Computed values

1. Ag₂BiGeS₄ (Pmn2₁, No. 31): r²SCAN+rVV10 average QTAIM atomic volume of Ag 21.1 Å³, average QTAIM atomic volume of Bi 28.2 Å³, average QTAIM atomic volume of Ge 13.3 Å³, average QTAIM atomic volume of S 25.4 Å³